r²SCAN on HSE06 geometries gives Cr_Hf in m-HfO2 (charge 0, spin 1, about C1 symmetry, nucleus: Hf with 7 O at 2.05 to 2.26 Å, 3.28 Å from the atom with the most spin) (remark: hardly checked against measurements for such a metal; the isotropic part lacks core polarization) an isotropic component of the ¹⁷⁷Hf hyperfine tensor of 6.89 MHz and a ¹⁷⁷Hf anisotropic hyperfine parameter b (A∥ = a + 2b) of 0.37 MHz.